Calculated properties

[PET-OMAD-S (machine-learned potential)] PbGaCu6 [Pmm2]: volume per atom = 13 Å3/atom
[DFT-PBE] Sn5PbBa4O15 [P4/mmm]: crystal density = 7.329 g/cc, ⟨dNN⟩ = 2.249 Å, lattice constant a = 4.162 Å, c = 20.80 Å, average of the 6 shortest interatomic distances from the Sn site = 2.081 Å